{"compound": "InGaZnO4 in the amorphous state", "system": "O atom (bonded to 2 Ga and 1 Zn; to 1 In, 2 Ga and 1 Zn without the defect; 3.20 Å from the defect) at an O vacancy (charge 0; the missing O was bonded to 1 In, 1 Ga and 2 Zn; nearest metals Ga at 1.8 Å, In at 2.3 Å, Zn at 2.5 Å, Zn at 2.5 Å and Zn at 3.2 Å)", "method": "r²SCAN", "remark": "such values missed their lab check; a learned potential made the glass", "¹⁷O NMR quadrupolar coupling parameter C_Q [MHz]": 3.84, "quadrupolar asymmetry parameter ηQ": 0.25}